Computed values

Calculations on MoCoNi₂Si₅ (I-4m2, tetragonal) with HSE (remark: doubtful: it includes the strain energy of another functional's geometry) yield a formation energy of -0.24 eV per atom. Calculations on a sheet of GaSnTe (R-3m) (1 layer) with HSE06+D3(BJ) (remark: doubtful: it includes the strain energy of another functional's geometry) yield a formation energy of -0.11 eV per atom.